Calculated properties

DFT-r2SCAN run on amorphous InGaZnO4, Ga atom (neighbours O at 1.90, 1.90, 1.96, 2.00 and 2.01 Å; nearest metal In at 3.12 Å), defect-free, quenched sample 4 (remark: not checked against measurements; a learned potential made the glass) finished: initial-state gallium 1s core-electron binding energy minus its mean value in the film without defects = -0.09 eV